According to r2SCAN on HSE06 geometries, a substitutional mercury impurity at the tin site in rutile SnO₂ in P4₂/mnm, tetragonal (charge 0, spin 1, about D2h symmetry, nucleus: Sn with 6 O at 2.05 to 2.07 Å, 3.75 Å from the atom with the most spin, mean of 4 alike) (remark: the isotropic part lacks core polarization) has an isotropic ¹¹⁹Sn hyperfine coupling a of 47.8 MHz and an axial ¹¹⁹Sn hyperfine coupling b (A∥ = a + 2b) of -1.43 MHz.

At the r2SCAN on HSE06 geometries level, a tin–cobalt defect pair (Sn_Si–Coᵢ) in Si (charge +1, spin 1, about C2v symmetry, nucleus: Sn with 4 Si at 2.52 to 2.57 Å and 1 Co at 2.85 Å, part of the defect, 2.85 Å from the atom with the most spin) (remark: rough, as it's sensitive to the k-mesh; the isotropic part lacks core polarization) shows an isotropic ¹¹⁹Sn hyperfine coupling a of -23.2 MHz and an axial ¹¹⁹Sn hyperfine coupling b (A∥ = a + 2b) of -2.00 MHz.